Calculations on ordered AlP0.5As0.5 (P3m1, trigonal) ([0001] axis strained uniaxially by +3%) with PET-OMAD-S (machine-learned potential) yield an atomic volume of 22.0 Å^3/atom.